In8P3NAs4 (R3m) by DFT (PBEsol) => a 8.290 Å, c-axis length 20.39 Å, density ρ 5.439 g cm⁻³, ⟨d_NN⟩ 2.455 Å
Rb3HgCr2Ge2 (Pmmn) by DFT (PBE) => a 7.318 Å, cell parameter along the b axis 12.51 Å, c-axis length 6.540 Å
Hf2VN3 (P2_1/m), no spin by DFT (PBEsol) => a 5.347 Å, cell parameter along the b axis 3.106 Å, c-axis length 7.564 Å, density ρ 11.89 g cm⁻³, ⟨d_NN⟩ 2.142 Å
KCoF3 (P4/mmm), +1.6% uniaxial strain along [110] by DFT (PBEsol) => a 4.019 Å, c-axis length 8.092 Å, density ρ 3.940 g cm⁻³, ⟨d_NN⟩ 2.172 Å, d_min(F–first shell) 2.010 Å, longest F–neighbour distance in the first coordination sphere 2.023 Å; vs measured: unstrained KCoF3 (perovskite, Pm-3m): density 3.82 g/cm³